Computed values

the Si-N cleavage reaction in silicon nitride wet etching by aqueous OH⁻ (model cluster Si(NH2)3-NHSiH3) (microsolvated by 3 extra waters, 1 mol/L etchant, associative route) was studied in PBE0-D3(BJ)/SMD//B3LYP-D4 (remark: this method missed its lab check; in ωB97M-V/SMD it lies below a neighboring minimum, so is no barrier from that side), where its Gibbs energy ΔG of the Si–N bond-breaking transition state TS3 at 25 °C referenced to infinitely separated reactants equals 67.7 kJ mol⁻¹.
Ni(PF3)4 adsorbed on Ni/Si-terminated NiSi(111) precovered with 2.6 H per nm² (1.54 nm² cell) was studied in rev-vdW-DF2, where its net Bader charge of the adsorbate equals -0.09 e, its ΔΦ_ads equals -0.02 eV and its harmonic ν_max of the adsorbate equals 894 1/cm.